DFT results

[DFT-PBEsol] ordered TlCl₀.₆Br₀.₄ in C2/m: formation energy = -0.9 eV/atom
[DFT-PBEsol] K₂SnSe₃ in P1̄, neutral K-site vacancy (V_K) (6-fold site), vs. pure elements, 36 atoms/cell: formation energy = 3.5 eV
[DFT-HSE06] KYIn₂Cl₆ in R3, neutral In-site vacancy (V_In) (site 2 of 2), 30-site supercell: calculated largest gap near E_F = 2.441 eV, calculated HOMO-LUMO energy gap ΔE_HL = 1.288 eV, total magnetic moment per cell = 1 Bohr magnetons, largest single-site spin moment (m_max) = 0.453 Bohr magnetons
[rev-vdW-DF2] RbAuS₂ in P4/mbm, (100) face, d_slab = 15.3 Å: ionization energy = 5.5 eV
[r2SCAN+D3(BJ)] BiSbSeTe₂ in R3̄m, sheet, 3-layer: m_e* = 0.10 m_0
[DFT-r2SCAN] Ta₂NbMo₂S₁₀ in Cm, sheet, 1 monolayer (remark: doubtful: it includes the strain energy of another functional's geometry): formation energy = -1.1 eV/atom
[DFT (LDA)] Hf3Ti2C2N3 in Imm2 (remark: doubtful: it includes the strain energy of another functional's geometry): formation energy = -1.9 eV/atom
[r2SCAN+SOC] Pd₆ZnIn₅ in C2/m, (010) face, d_slab = 20.5 Å: electron work function = 4.5 eV
[DFT-HSE06] Y₂VAsO₈ in I4̄m2, (100) face, d_slab = 10.6 Å: ionization energy = 8.5 eV
[DFT-HSE06] LuCuIn in P-62m, (10-10) surface, 12.6 Å film (remark: doubtful: it includes the strain energy of another functional's geometry): surface formation energy = 1.5 J/m²
[DFT-PBEsol] Mg4MnNi7 in Cmm2, close pair: average DOS within approximately ±0.4 eV of the Fermi level = 0.851 states/eV per atom, largest single-site spin moment (m_max) = 2.580 Bohr magnetons, pair binding energy (negative = bound) = 0.192 eV
[rev-vdW-DF2] Hf₃SnSe₆Te₂ in Cm: average DOS within approximately ±0.4 eV of the Fermi level = 0.209 states/eV per atom